DFT results

Task: estimate the HSE06 hybrid DFT result for the (110) surface of Ta₂Co₂AlSb (I-42d) (6.1 Å film) (remark: doubtful: it includes the strain energy of another functional's geometry).
Answer: specific surface energy 2.6 J m⁻²

Task: estimate the DFT (PBEsol) result for the (11-20) surface of Y₂InP (R-3m) (5.8 Å film).
Answer: specific surface energy 1.3 J m⁻²

Q: What does BEEF-vdW give for the (110) surface of Ta4W5Mo (P4/mmm) (9.0 Å film) (remark: doubtful: it includes the strain energy of another functional's geometry)?
A: The specific surface energy is 3.1 J m⁻².

Task: estimate the HSE06 hybrid DFT result for the (110) surface of thortveitite-type Sc2Ge2O7 (C2/m) (15.4 Å film).
Answer: specific surface energy 0.9 J m⁻²